r2SCAN run on monoclinic Pb2(IO3)(PO4) [P21/c] finished: electron mass (along b) = 1.0 m_e, electron mass (at 4° from a) = 1.1 m_e, electron mass (at 4° from the normal to the ab plane) = 12 m_e
r2SCAN+U+rVV10 run on monoclinic chromium tetrafluoride [P21/c] finished: electron mass (at 11° from a) = 2.4 m_e, electron mass (along b) = 16 m_e, electron mass (at 11° from the normal to the ab plane) = 21 m_e
r2SCAN run on tetragonal K4AuO4 [I4/m] finished: electron mass (in the ab plane) = 12 m_e
r2SCAN+U run on triclinic Li4CrW2SbO12 [P1] finished: electron mass (at 17° from the normal to the bc plane) = 0.73 m_e, electron mass (at 7° from b) = 0.82 m_e, electron mass (at 15° from c) = 1.0 m_e